Q: What does PBEsol+DMFT give for MnPt7 [#139]?
A: The largest lasting magnetic moment of any d shell in the paramagnetic regime is 4.194 Bohr magnetons and the largest instantaneous d-shell moment m_inst is 4.269 Bohr magnetons.

Task: estimate the PBEsol+DMFT result for Nb substituting for Zr in MgZrF6 [Fm-3m] (1 in 4).
Answer: largest lasting magnetic moment of any d shell in the paramagnetic regime 0.924 Bohr magnetons and largest instantaneous d-shell moment m_inst 1.321 Bohr magnetons